Task: estimate the transition-state theory on ωB97M-V//PBE0-D3(BJ) result for the gas-phase reaction GaEt3 → GaHEt2 + C2H4 (remark: not checked against measurements).
Answer: log10 of the first-order rate coefficient at the high-pressure limit, in s⁻¹, at 200 °C -3.5, log10 of the first-order rate coefficient at the high-pressure limit, in s⁻¹, at 300 °C -0.6 and log10 of the first-order rate coefficient at the high-pressure limit, in s⁻¹, at 400 °C 1.4